First-principles data

- Ba3(BO3)2 (space group R-3c): r2SCAN+rVV10 DOS effective mass of electrons m_de 0.99 m_e, m*_e along the lightest axis 0.53 m_e, heaviest principal electron mass 1.37 m_e, energy of the next band above the CBM at the same k-point, relative to the CBM 0.33 eV, hole density-of-states effective mass 27.12 m_e, m_h* along the lightest direction 12.87 m_e
- Bi₂CaLi₄ (space group #166): HSE theoretical smallest valence-to-conduction band separation at the same k-point 1.42 eV
- AlB2-type AgB₂: GGA-PBEsol net magnetic moment μ 0.00 μB per atom
- AlTc₂Mo (space group #225): r²SCAN density ρ 9.14 g/cm3, formation energy with respect to competing phases 49 meV atom⁻¹, cohesive energy per atom 5.73 eV per atom, electronic density of states at the Fermi level N(E_F) 0.74 per eV per atom
- Cd₂Rb₂Si₂O₇ (space group #162): an optimally tuned hybrid (PBE-based) SR exact-exchange weight from optimal tuning 30.5 %, quadratic spread of the Wannier function used to tune the functional 0.87 Å²
- LiPt2Ga4 (space group R-3m): r2SCAN, for the best-conducting or the mean polarisation (remark: above a zero of ε1 at 2.63 eV that is too damped to count) lowest plasmon energy (best-conducting or mean polarization) 14.57 eV
- SnCsBr₃ (space group #63): an independent-particle absorption spectrum (r2SCAN+rVV10, shifted to HSE06's gap) Δn(589 nm) 0.510, refractive index at a wavelength of 589 nm 2.36, theoretical offset of the absorption edge above E_g 0.10 eV
- RuAsTe (space group #14): G0W0 from r2SCAN (with r2SCAN's spin-orbit coupling added) theoretical E_g^dir (G0W0+SOC) 1.64 eV, theoretical minimum direct gap minus fundamental gap from G0W0 with spin-orbit coupling 0.27 eV
- Ca₅N (space group #164): r²SCAN volume 32.5 Å³ per atom
- Hg₃SiF₆ (space group #10): an independent-particle absorption spectrum (r2SCAN, shifted to HSE06's gap) ε_∞ (IPA) 4.99, theoretical offset of the absorption edge above E_g 0.46 eV
- Cs₂SbAs₂ (space group #12): r2SCAN+rVV10 density ρ 4.36 g/cm3, formation energy with respect to competing phases 90 meV atom⁻¹, cohesive energy per atom 2.57 eV per atom
- Th2Pb (space group Pnma): r²SCAN density ρ 11.91 g/cm3, formation energy with respect to competing phases 67 meV atom⁻¹, cohesive energy per atom 5.21 eV per atom, electronic density of states at the Fermi level N(E_F) 0.94 per eV per atom
- CrSI (space group #131): r2SCAN+rVV10 electron band mass 0.29 m_e
- Be₂Mo₂C₃ (space group #194): r²SCAN volume 8.7 Å³ per atom
- RbBr₃ (space group #123): DD-r2SCANH with spin-orbit coupling DD-r2SCANH minimum direct gap minus fundamental gap 0.02 eV
- LaI3 (space group Cmcm), temperature: 300: Boltzmann equation in PET-MAD (on a structure that the potential relaxed and DFT didn't) MLIP-BTE mean free path Λ_50 at 50% thermal conductivity accumulation at 300 K 11.2 nm
- Al₂K₃As₃ (space group #11): Boltzmann equation in r2SCAN+rVV10 lattice thermal conductivity (κ_xx + κ_yy + κ_zz)/3 at 300 K (r2SCAN, BTE) 1.25 W m⁻¹ K⁻¹, lattice thermal conductivity along the least conductive direction at 300 K (BTE, r2SCAN) 0.88 W m⁻¹ K⁻¹, max/min LTC anisotropy at 300 K (DFT-r2SCAN + BTE) 1.94
- AcSi₃ (space group #194): r²SCAN ρ_ph(300 K) along the most conductive axis 11.56 μΩ cm, ratio of the largest to the smallest principal resistivity 4.42, Ziman resistivity ρ_e-ph at T = 77 K (r²SCAN) 3.42 μΩ cm, temperature coefficient of the phonon-limited resistivity at 300 K in r2SCAN 0.372 % per K, Drude momentum relaxation time at T = 300 K calculated with r²SCAN 5.7 fs, unscreened plasma frequency ω_p from the r²SCAN functional 6.01 eV
- ScYBr₆ (space group #146): HSE theoretical band gap 4.51 eV
- RuScY₂C₄ (space group #71): r²SCAN net magnetic moment μ 0.02 μB per atom
- Rh₃LuB₂ (space group #191): r2SCAN+rVV10 volume 12.8 Å³ per atom
- Ra2SrCl6 (space group Immm): r2SCAN+rVV10 lowest optical phonon frequency 48 cm⁻¹, highest phonon frequency 207 cm⁻¹
- BaIn2Al2 (space group I4/mmm), pair: Al In: a learned potential energy cost of the most favorable two-atom site exchange from a machine learning interatomic potential, in cells relaxed by that potential and not by DFT 0.02 eV, E(lowest other ordering) − E(crystal) from an ML potential (ML-relaxed cells without DFT relaxation, smallest cells only unless clearly negative in another) 13 meV atom⁻¹
- Al₃CuSc₃Ge₂ (space group #189): GGA-PBEsol Allen–Dynes logarithmic average frequency 21.8 meV, intrinsic London penetration depth 66 nm, ξ_clean 3308 nm, λ⟨ω²⟩ 221 meV²